Calculations on BaCuP (Cmcm) with r²SCAN+rVV10 yield an electrons per atom (filled shells, Ba 5p) of 6.0, a band centre from the Fermi level (filled shells, Ba 5p) of -13.67 eV, an electrons per atom (filled shells, Cu 3d) of 9.8, a band centre from the Fermi level (filled shells, Cu 3d) of -3.19 eV, an electrons per atom (filled shells, P 3p) of 4.7 and a band centre from the Fermi level (filled shells, P 3p) of -2.35 eV.
Calculations on C₉H₁₁CdClN₆O (P-1, triclinic) with r²SCAN+rVV10 yield an electrons per atom (filled shells, Cd 4d) of 10, a band centre from the valence band top (filled shells, Cd 4d) of -6.22 eV, an electrons per atom (filled shells, C 2p) of 2.8, a band centre from the valence band top (filled shells, C 2p) of -4.89 eV, an electrons per atom (filled shells, O 2p) of 4.7 and a band centre from the valence band top (filled shells, O 2p) of -2.94 eV.
Calculations on magnesium vanadium oxide (MgV<sub>2</sub>O<sub>4</sub>) (C2/c, monoclinic) with r²SCAN+U yield an electrons per atom (filled shells, V 3d) of 3.1, a band centre from the valence band top (filled shells, V 3d) of -2.60 eV, an electrons per atom (filled shells, O 2p) of 5.2 and a band centre from the valence band top (filled shells, O 2p) of -4.58 eV.
With DFT (r2SCAN), we obtain for hafnium aluminum nitride (Hf<sub>5</sub>Al<sub>3</sub>N) (P6<sub>3</sub>/mcm, hexagonal) an electrons per atom (filled shells, Hf 5d) of 2.9, a band centre from the Fermi level (filled shells, Hf 5d) of -2.04 eV, an electrons per atom (filled shells, Al 3p) of 2.4, a band centre from the Fermi level (filled shells, Al 3p) of -2.18 eV, an electrons per atom (filled shells, N 2p) of 4.1 and a band centre from the Fermi level (filled shells, N 2p) of -4.73 eV.
Calculations on cadmium manganese plutonium oxide (CdMnPuO<sub>6</sub>) (P-31c, trigonal) with r²SCAN+U yield an electrons per atom (filled shells, Cd 4d) of 9.9, a band centre from the valence band top (filled shells, Cd 4d) of -6.78 eV, an electrons per atom (filled shells, Mn 3d) of 4.8, a band centre from the valence band top (filled shells, Mn 3d) of -4.27 eV, an electrons per atom (filled shells, Pu 6d) of 1.5 and a band centre from the valence band top (filled shells, Pu 6d) of -4.08 eV.
Calculations on C7H4Ag3O5P (P21/c) with r²SCAN+rVV10 yield an electrons per atom (filled shells, P 3p) of 1.3, a band centre from the valence band top (filled shells, P 3p) of -6.06 eV, an electrons per atom (filled shells, O 2p) of 4.9 and a band centre from the valence band top (filled shells, O 2p) of -3.87 eV.
With DFT (r2SCAN), we obtain for intermetallic Cu<sub>5</sub>ZnAl<sub>2</sub> (I4<sub>1</sub>/amd, tetragonal) an electrons per atom (filled shells, Cu 3d) of 9.8, a band centre from the Fermi level (filled shells, Cu 3d) of -3.69 eV, an electrons per atom (filled shells, Zn 3d) of 10, a band centre from the Fermi level (filled shells, Zn 3d) of -8.00 eV, an electrons per atom (filled shells, Al 3p) of 3.0 and a band centre from the Fermi level (filled shells, Al 3p) of -4.03 eV.
Calculations on Sr<sub>2</sub>Fe(BO<sub>3</sub>)<sub>2</sub> (C2/m, monoclinic) with r²SCAN+U yield an electrons per atom (filled shells, Fe 3d) of 6.2, a band centre from the valence band top (filled shells, Fe 3d) of -3.44 eV, an electrons per atom (filled shells, B 2p) of 1.0, a band centre from the valence band top (filled shells, B 2p) of -5.88 eV, an electrons per atom (filled shells, O 2p) of 5.1 and a band centre from the valence band top (filled shells, O 2p) of -4.17 eV.